Ge₅Pr₂Ru₃ (No. 128) | DFT (PBEsol) | formation energy: -0.67 eV per atom
AgCaFS (No. 72) | r²SCAN+rVV10 | formation energy: -2.27 eV per atom